Computed values

Fe₄BiAs (space group #74) | vdW-DF2 | volume 18.0 Å³ per atom
Ga₃AlPAs₃ (space group #156), (0001)-plane biaxial strain: -2% | r²SCAN+D4 | volume 21.2 Å³ per atom
MgCd₂CuO₄ (space group #160) | PET-OMat-S (machine-learned potential) | volume 14.4 Å³ per atom
Mg₂ZnO₃ (space group #9), under biaxial strain of +2.4% in the (001) plane, other dimensions fixed | HSE06 | calculated smallest direct gap 3.879 eV